DFT (r2SCAN) gives boron substituting for zinc in zinc-blende ZnSe (charge +1) a displacement of B from the lattice site of 0.00 Å. optB88-vdW//rev-vdW-DF2 predicts that the loss of one H atom from adsorbed HCHO to the Pt(111) surface, leaving HCO* and H* (remark: not checked against measurements) has a reaction energy (each species adsorbed separately) of -0.68 eV. transition-state theory on optB88-vdW//r2SCAN+rVV10 (no better than guessing on published processes) gives the initial uptake of WF6 with no inhibitor on clean Mo(110) vs. amorphous SiO2 with 4.1 OH/nm² (precursor gas at 10 Pa) (remark: r2SCAN+rVV10 missed its lab check on sticking probabilities; first steps on ideal surfaces, not a film's selectivity; one patch of a glass that a learned potential made; the slab has a lower form; this approach missed its lab check on selectivity; uptake on Mo(110) may be too high) a log10 of the uptake rate on Mo(110) over that on SiO2 (250 °C) of 6.3, a log10 of the uptake rate on Mo(110) over that on SiO2 (400 °C) of 6.0 and a log10 of the uptake rate on Mo(110) over that on SiO2 (550 °C) of 4.9. DFT (PBEsol) gives randomly placed Ti vacancies in Ti3Al (space group P63/mmc) (6.2 defects per 100 lattice sites, i.e. 8% of the Ti sublattice) a shortest distance from Al to the nearest Al of 3.39 Å, a shortest distance from Al to the nearest Ti of 2.67 Å and a shortest distance from Ti to the nearest Ti of 2.64 Å. PBEsol on r2SCAN geometries gives a recoiling O atom in HfO2 (monoclinic baddeleyite structure, axes a < b < c, β = 99°, bonded to 3 Hf, 192-atom cell at 0 K, kicked along [0.79 -1 0.68], 33° from pointing at a bonded neighbour, on a line that passes 1.0 Å from the O atom 2.6 Å ahead, one trajectory after a recoil of 29.7 eV) (remark: not checked against measurements) a potential energy over the perfect crystal's (at the trajectory's highest frame) of 19.40 eV. r2SCAN+rVV10 gives a 5-atom Pt cluster adsorbed on Si(111) whose top Si atoms each carry one CH3 (most stable configuration found, no reaction with the surface) (remark: this method missed its lab check; a larger cell may hold a lower, longer shape; rests on an intact structure that is metastable against reacting with the surface) an energy per atom relative to the bulk metal of 2.70 eV, a binding energy per atom against free atoms (positive if bound) of 3.41 eV and an energy to split into adsorbed clusters of 3 and 2 atoms of 2.34 eV. DD-PBE0 gives F interstitial in amorphous In-Ga-O (In:Ga = 1:5) (fluoride site at q = -1, F–Ga bond lengths 1.93 and 1.99 Å, Fermi level at the CBM, referenced to ½F2) (remark: a learned potential made the glass; not checked against measurements; one site in one model) a formation energy (charge -1) of -4.08 eV. scalar-relativistic ωB97M-V predicts that a single gas-phase pair of neutral Na and Hf atoms (most stable electronic state found, E = 0 for the dissociated atoms) (remark: not checked against measurements; lacks spin-orbit coupling, which matters here) has an interaction energy (2.6 Å apart) of 0.239 eV and an interaction energy (2.8 Å apart) of -0.060 eV.